Crystal	System	Functional	Remark	Al 2p3/2 binding energy shift relative to the substrate peak [eV]
amorphous Al2O3 with 7.2 OH per nm²	surface Al atom (bonded to 6 O; 3.6 Å below the adsorbate-free surface's top heavy atom) beside reacted F2 (split into 2 × F (on Al)), coverage 0.90 per nm²	HSE06 ΔSCF on r2SCAN+rVV10 geometries	its lab check passed, but had no case like this; one small patch, and a learned potential made the glass; the surface is metastable, as it has a lower form; other products may be lower	0.34